Simulation summary

r2SCAN+D3(BJ) predicts that Hf2PtSe4Te2 [Cm] has an average of the 6 shortest interatomic distances from the Pt site of 2.608 Å.